Simulation summary

HSE predicts that the complex formed by a Se substitutional and an Au substitutional in c-Si (M_tot = 1 μ_B at q = 0, M_tot = 0 μ_B at q = -1) (remark: such barriers missed their lab check, and real ones can be far lower) has a Marcus activation energy for electron capture by the defect in charge state 0 of 0.00 eV and a nonradiative hole capture barrier in the Marcus approximation, charge state -1 before capture of 1.22 eV. r²SCAN gives an O atom (bonded to 1 Ga and 2 Zn; 2.47 Å from the defect) at interstitial H (charge -1; as H on metal; nearest metals In at 1.8 Å, Zn at 1.9 Å, Zn at 2.5 Å, Zn at 3.0 Å and Zn at 3.0 Å) in a-In–Ga–Zn–O with cation ratio In:Ga:Zn = 1:3:6 (remark: such values missed their lab check; a learned potential made the glass; usually not the lowest form at this charge) a nuclear quadrupole coupling constant C_Q of ¹⁷O of 5.53 MHz and a η_Q of 0.84. r²SCAN gives the complex formed by the Li interstitial and Ge replacing Si in α-quartz SiO2 (P3221) (most stable geometry for each charge state) (remark: not checked against measurements) a (+/-) CTL above the VBM of 4.39 eV, a pressure coefficient of ε(+1/-1) − E_V of 94 meV/GPa and a pressure derivative of the (+1/-1) level depth below the conduction-band minimum of -1 meV/GPa. PBEsol on r2SCAN+rVV10 geometries gives a free-standing (101) film of 6 cation layers cut from tetragonal (P42/nmc) HfO2 (indexed on a 3.6 × 3.6 × 5.2 Å cell, with 2 H2O taken up on each face, doped with 1 Si for Hf per 45 Å² cell, dopants in the outermost cation layer at the face with the lower vacuum level before doping) (remark: not checked against measurements; includes the doped film's leaving its phase; sensitive to the arrangement of H) a Δ(ΔE_vac) on doping (higher minus lower vacuum-level face of the undoped film) of 1.50 eV. r²SCAN predicts that the complex formed by La replacing Al and Ca replacing Al in α-Al2O3 (charge state -1) (remark: such values missed their lab check) has an initial-state O 1s core-level shift ΔE_B with respect to the perfect crystal for the atom at 1.4 Å from the defect centre of -1.36 eV, an initial-state O 1s core-level shift ΔE_B with respect to the perfect crystal for the atom at 1.9 Å from the defect centre of -0.67 eV, an initial-state O 1s core-level shift ΔE_B with respect to the perfect crystal for the atom at 2.1 Å from the defect centre of -0.71 eV, an initial-state O 1s core-level shift ΔE_B with respect to the perfect crystal for the atom at 2.5 Å from the defect centre of 0.00 eV, an initial-state O 1s core-level shift ΔE_B with respect to the perfect crystal for the atom at 2.7 Å from the defect centre of -0.75 eV and an initial-state O 1s core-level shift ΔE_B with respect to the perfect crystal for the atom at 2.8 Å from the defect centre of -1.14 eV. DD-PBE0 on HSE06 geometries gives Cr replacing Mg in MgO (Fm-3m) (charge +2, spin 1, about C2h symmetry, nucleus: O with 6 Mg at 2.09 to 2.12 Å, 3.62 Å from the atom with the most spin, mean of 4 alike) an isotropic part of the ¹⁷O hyperfine tensor of -0.19 MHz, an electron–nuclear dipolar coupling constant T for ¹⁷O (A∥ = A_iso + 2T) of -0.21 MHz, a ¹⁷O NQCC of -0.08 MHz and a Voronoi spin population of the atom of 0.000 electrons. rev-vdW-DF2 gives the reaction TiCpCl3(g) + 7/2 SiH2I2(g) → TiSi2(s) + 3/2 SiCl2(g) + 5/2 C2H2(g) + 7/2 H2(g) + 7 I(g) (remark: this method missed its lab check, putting depositions too far uphill) a ZPE-uncorrected reaction energy (electronic energies only) of 20.30 eV, a thermodynamic driving force as ΔG of reaction at 200 °C, each gas at 1 bar of 14.26 eV, a thermodynamic driving force as ΔG of reaction at 300 °C, each gas at 1 bar of 13.09 eV and a thermodynamic driving force as ΔG of reaction at 400 °C, each gas at 1 bar of 11.91 eV. transition-state theory on r2SCAN+rVV10 with PBEsol's prefactor predicts that a single Cu adatom at an A step (with a square microfacet) of Pd(111) (remark: this method missed its lab check on barriers; the slab's magnetism may be an artefact) has a terrace hopping rate per path at 25 °C of 1.5e+10 s⁻¹ and a terrace hopping rate per path at 100 °C of 4.2e+10 s⁻¹. PBEsol on HSE06 geometries predicts that the complex formed by Mn replacing Ga and B replacing Ga in wurtzite GaN (P63mc) (charge -1, spin 5/2, about C1 symmetry, nucleus: Ga with 4 N at 1.90 to 1.96 Å, 3.24 Å from the atom with the most spin) has a nuclear quadrupole coupling constant (NQCC) of gallium-69 of -11.8 MHz and a Voronoi spin population of the atom of 0.013 electrons. DD-PBE0 on HSE06 geometries predicts that the complex formed by Sc replacing Si and B replacing C in 4H-SiC (P63mc) (4H crystal, complex on hexagonal (h) carbon and cubic (k) silicon sites, Q = -1, electron spin 1/2, roughly Cs geometry) has a total boron spin population of 0.54 electrons, a total carbon spin population of 0.18 electrons, a total scandium spin population of 0.20 electrons and a total silicon spin population of 0.09 electrons. HSE predicts that Ag replacing Ti in tetragonal SrTiO3 (I4/mcm) (charge -2, spin 1/2, about Ci symmetry, nucleus: O with 2 Ti at 1.88 to 2.01 Å and 2 Sr at 2.57 to 2.65 Å, 5.9 Å from the atom with the most spin, mean of 2 alike) (remark: some of the distortion may be the host's own) has an isotropic part of the ¹⁷O hyperfine tensor of -2.42 MHz, an electron–nuclear dipolar coupling constant T for ¹⁷O (A∥ = A_iso + 2T) of -0.63 MHz, a ¹⁷O NQCC of -0.86 MHz, a quadrupolar asymmetry parameter η_Q of 0.31, a Voronoi spin population of the atom of 0.003 electrons and a l = 1 component of the spin population in the atom's PAW sphere of 0.003 electrons. PBEsol ΔSCF on r2SCAN+rVV10 geometries predicts that a surface Ti atom (bonded to 5 O, and to O of the adsorbate; 0.7 Å below the adsorbate-free surface's top heavy atom) beside intact adsorbed acetone on clean anatase TiO2(101) surface (at a coverage of 0.86/nm²) (remark: less sure for a transition metal in a compound) has a Ti 2p3/2 binding energy shift relative to the substrate peak of 0.06 eV. r2SCAN+rVV10 predicts that the band of the scissor of NH2 bonded to Si (one mode per cell) at the reacting site before the step N-H* + SiHCl3 → N-SiHCl2* + HCl on (0001)-oriented β-Si3N4 with 6.0 NH2 and 6.0 NH surface species per nm² (lateral cell size 1.5 nm²) (remark: such values missed their lab check in r2SCAN+rVV10) has a harmonic vibrational wavenumber ν̃ of 1528 1/cm and a harmonic frequency ω of the deuterated analog (D for H) of 1146 1/cm. PBEsol ΔSCF on HSE06 geometries gives a Si atom (bonded to 3 O at 1.64 to 1.69 Å and 1 S at 2.00 Å; bonded to the added S; 3.1 Å into the amorphous SiO2 from the interface) at a Si dangling bond (backed by three O) with added S (charge -1; 2.9 Å into the amorphous SiO2 from the interface) in a stack of SiO2 on (001)-oriented Si (remark: atoms' shifts narrowly missed their lab check; one small model of the interface; the frozen core made Si's shifts 12% too large in test molecules; includes this model's interface dipole) a silicon 2p core-electron binding energy relative to its average inside the Si with the defect absent of 1.62 eV, an initial-state Si 2p CLS vs. the mean line of the defect-free Si interior of -0.16 eV and a Si 2p final-state shift, referenced to the mean peak position in the interior of the pristine Si of 1.78 eV. r²SCAN predicts that a self-supporting film (orientation (100), thickness 0.73 nm) of PtAl (P213) (film of 6 atomic layers, two mixed Al/Pt surfaces cut 0.92 Å above the underlying Al/Pt layer, top surface covered with an ordered fluorine adlayer of 4.2 atoms nm⁻²) (remark: this method missed its lab check on elements' work functions) has a mean work function φ (upper and lower surfaces) of 5.60 eV. r²SCAN predicts that a Zn atom (neighbours O at 1.88, 1.92, 2.03 and 2.06 Å; nearest metal Zn at 2.82 Å; 2.57 Å from the defect) at interstitial H (charge +1; as a hydroxyl; nearest metals Zn at 2.3 Å, Zn at 2.4 Å, In at 2.5 Å, Zn at 2.5 Å and Zn at 2.6 Å) in amorphous In-Zn oxide (In:Zn = 1:2) (remark: not checked against measurements; a learned potential made the glass; without the cell's charged background, about 0.2 eV higher per unit of positive charge; with the core hole its sign may differ) has an initial-state Zn 1s core-level binding energy shift relative to the Zn average in the defect-free film of 0.25 eV and a Zn 1s binding energy shift without final-state effects, relative to the same atom in the absence of the defect of 0.33 eV. r2SCAN with half a core hole gives an O atom (neighbours In at 2.06 Å (which has 5 O), In at 2.07 Å (6 O), In at 2.13 Å (5 O)) in a-In–Ga–Zn–O with cation ratio In:Ga:Zn = 3:2:1 (defect-free, melt-quenched sample 6, broadened by 1 eV, energy scale aligned to the experimental peak of ZnO) (remark: such values missed their lab check; a learned potential made the glass) a X-ray absorption onset E_onset at the O K edge (0.25 Mb criterion) of 531.39 eV, an O K-edge XAS intensity-weighted average energy (IWAE, 528–548 eV) of 538.42 eV, a location of the 1st of 2 maxima in the O K-edge absorption cross-section of 533.4 eV and an O K-edge photoabsorption peak location (no. 2 of 2) of 539.2 eV. HSE06 on r2SCAN geometries gives an O atom (bonded to 3 Ga; 2.63 Å from the defect) at an O vacancy holding one H (charge -1; as H on metal; the missing O was bonded to 2 Ga and 1 Zn; nearest metals Ga at 1.2 Å, Ga at 1.7 Å, Zn at 2.7 Å, Ga at 3.5 Å and Zn at 3.6 Å) in amorphous Ga-Zn oxide (Ga:Zn = 1:1) (remark: such values missed their lab check; a learned potential made the glass; metals trap two of the electrons) a nuclear quadrupole coupling constant C_Q of ¹⁷O of 5.44 MHz. r2SCAN+rVV10//rev-vdW-DF2 predicts that the surface reaction cyclo[C(CHC)CHCHCHCH](ads) → cyclo[C(CC)CHCHCHCH](ads) + H(ads) on RuAl(110) with mixed Al/Ru termination (remark: not checked against measurements; the slab's lower magnetic state isn't used) has an energy change of the surface reaction, each species adsorbed on its own of -0.11 eV. LAK on r2SCAN geometries gives an O atom (bonded to 3 Ga; 3.63 Å from the defect) at an O vacancy (charge 0; the missing O was bonded to 3 Ga; nearest metals Ga at 1.4 Å, Ga at 1.6 Å, Ga at 2.3 Å, Ga at 3.1 Å and Ga at 3.6 Å) in amorphous-phase Ga2O3 (remark: such values missed their lab check; a learned potential made the glass) a nuclear quadrupole coupling constant C_Q of ¹⁷O of 4.35 MHz. transition-state theory on r2SCAN+rVV10 predicts that the reaction Si-N + HCl → Si-Cl + H-N of one molecule with one Si-N bond in vitreous Hf2Si2O5N2 (one 1.7 Å Si-N bond singled out for a low TS, attacked Si center bearing 3 O and 1 N, outgoing N attached to 2 Si and 2 Hf with its other bonds 88°, 121° and 142° from the one that breaks) (remark: not checked against measurements; a learned potential made the glass; the search is unsure in glasses with a metal; the highest of 2 saddles; the attacked bond doesn't fully break; no tunnelling or back reaction) has a reaction rate per bond at 400 °C in equilibrium with a gas reservoir at 1 bar (log10 of the value in s⁻¹) of -0.6 and a reaction rate per bond at 900 °C in equilibrium with a gas reservoir at 1 bar (log10 of the value in s⁻¹) of 2.0. r2SCAN+rVV10//rev-vdW-DF2 predicts that the reaction Rh(cod)(Cp)* → Rh(Cp)* + cod* on Rh(111) precovered with 7.6 CO per nm² (1.57 nm² cell, cod: 1,5-cyclooctadiene) (remark: the same calculation in rev-vdW-DF2 missed its lab check on clean surfaces' barriers; the barrier may be too high, as the path starts above the reactants' lowest state; DFT didn't follow the whole path; the slab's lower magnetic state isn't used) has an E_a from the adsorbed reactant of 2.29 eV. rev-vdW-DF2 gives the band of the S-H stretch of weakly hydrogen-bonded SH bonded to Ge (2 modes per cell) at the reacting site before the step S-H* + MoO2Cl2 → S-MoO2Cl* + HCl on Ge(100)-(2×1) with coadsorbed SH and H (one pair per dimer, all SH along one edge of the dimer row) (lateral cell size 1.3 nm²) a mean length of the bonds involved in the stretch of 1.362 Å. ωB97M-V//ωB97X-D3(BJ) gives an intermediate minimum on the potential energy surface for the gas-phase ligand exchange NbI5 + TiCl4 → NbClI4 + TiCl3I (S = 0, new bonds formed and old bonds not yet broken) (remark: not checked against measurements) a relative enthalpy at 298 K (vs. separated reactants) of -20.6 kJ mol⁻¹. HISS + one-dimensional multiphonon theory with HSE06 coupling predicts that Ge replacing Y in bixbyite Y2O3 (6-fold O-coordinated Y site, mean distance 2.28 Å, total magnetic moment 0 μB for q = -1 and 1 μB for q = -2, metastable configuration for q = -1) (remark: one vibration describes it poorly; such values missed their lab check badly, and real capture can be far faster) has a direct NMP electron capture cross section, 300 K, charge state -1 of 3.1e-19 cm². r²SCAN predicts that single hydrogen atom at an oxygen vacancy site in amorphous In-Sn-Zn oxide, cation ratio In:Sn:Zn = 1:1:1 (q = -1, d(H–Zn) = 1.59 Å, 1.71 Å, d_min(H···O) = 2.66 Å) (remark: a learned potential made the glass; this method's wavenumbers just missed their lab check) has a wavenumber of the stiffest harmonic H mode of 1750 1/cm and a QTAIM charge of H of -0.45 e. r2SCAN+rVV10 predicts that Y,H-codoped monoclinic HfO2 (P21/c) with Y on 3.12% of cation sites and H on 1.56% of anion sites (stress-free, Hf31YO63H SQS supercell, one configuration) (remark: not checked against measurements) has an average high-frequency dielectric constant ε_∞ of 4.56. LDA on r2SCAN+rVV10 geometries predicts that the short-circuited WN/wz-ZnO/WN heterostructure (W-terminated electrodes, all layers (0001)-oriented) (8 cation planes thick, NiAs-type WN strained to fit the film, single domain) (remark: the same calculation in r2SCAN+rVV10 missed its lab check; an interface reacted; carriers spilled into the film in r2SCAN+rVV10, so barriers and fields reflect a pinned band edge, not the interface; includes any change in the interface's bonding) has a change in the interfacial barrier E_C − E_F on ferroelectric switching (P away from minus toward the electrode) of 1.35 eV. r²SCAN predicts that germanium diffusion along the Σ5 (310)[001] symmetric tilt grain boundary in fcc gold (remark: this method missed its lab check) has an energy of the Ge_Au–V_Au pair relative to the most stable Ge state there of 0.11 eV and an energy of the Ge interstitial/interstitialcy relative to the lowest-energy Ge configuration there of 0.16 eV. RPBE predicts that Mn diffusion along the Σ7 (21-30)[0001] symmetric tilt grain boundary in hcp Ru (remark: the same calculation in r2SCAN missed its lab check) has a substitutional manganese energy relative to the most stable manganese state there of 0.00 eV, an energy of the Mn_Ru–V_Ru pair relative to the most stable Mn state there of 1.06 eV and an energy of the Mn interstitial/interstitialcy relative to the lowest-energy Mn configuration there of 0.76 eV. r²SCAN predicts that O at the Σ5 (210)[001] symmetric tilt grain boundary in fcc Al (one solute atom per 0.89 nm²) (remark: only its sign was checked against measurements) has a Rice-Wang change in cleavage work per impurity atom (negative when embrittling), impurity at its minimum-energy site on either cleaved surface of -0.32 eV and a ΔW_sep per unit area with the solute on its preferred fracture surface, at the most stable site of -0.06 J/m². r²SCAN gives amorphous Ni50Ta50 with one added Re atom (largest interstitial voids as initial sites, relaxed, arithmetic mean over sites) (remark: a learned potential made the glass) a Q_B(Re) at the TS of the lowest-E_a hop of -1.01 e, a V_B(Re) at the TS of the lowest-E_a hop of 19.3 Å^3, a μ(Re) at the saddle point, lowest-barrier hop of 0 μ_B and a minimum Re–neighbour separation at the saddle point of the most facile hop of 2.43 Å.